Simulation summary

Crystal	Space group	Method	net magnetic moment μ [μB per atom]
GeSeS	I2₁2₁2₁	r2SCAN+rVV10	0.00